[MACE-MPA-0 (machine-learned potential)] GaAlN2 (P3m1): relative total energy (Pmc21 phase taken as zero) = 6.08 meV/atom
[DFT (PBEsol)] MgZnO2 (P3m1) (remark: doubtful: it includes the strain energy of another functional's geometry): relative total energy (Pmc21 phase taken as zero) = 0.79 meV/atom
[r2SCAN+D3(BJ)] ordered Cd0.5Zn0.5Se (P-4m2) (remark: doubtful: it includes the strain energy of another functional's geometry): relative total energy (Pmc21 phase taken as zero) = 2.94 meV/atom